First-principles data

CoSi2(111) (bare, Si-Co-Si termination), surface Co atom (bonded to 7 Si, and to Si of the adsorbate; 0.5 Å below the adsorbate-free surface's top heavy atom; one of 2 alike) beside reacted Si2H6 (split into SiH3 (on Co) and SiH3 (on Co and Si)), θ = 0.91 nm⁻²; r2SCAN+rVV10 (remark: other products may be lower); shortest Co–Si bond length: 2.22 Å; d_max(Co–Si): 2.41 Å; surface–adsorbate Co–Si bond length: 2.35 Å